crystal  space group  method  result
TaFe  Pm-3m  r²SCAN  site magnetic moment (max.) 1.59 μ_B; μ$_{0M}$ 0.40 T; absolute spin polarisation at the Fermi level 67 %; lowest energy among non-FM spin configurations, referenced to FM 24 meV per magnetic atom
CsGaLi$_4$O$_4$  C222$_1$, no. 20  GGA-PBE  net magnetization 0.0 Bohr magnetons per atom
Na2GeO3  Cmc21  r2SCANh  formation energy per atom -2.0 eV/atom
TlIn3Cl4  R3  r2SCAN+rVV10  ρ$_{calc}$ 5.01 g/cc; E$_{coh}$ 2.97 eV/atom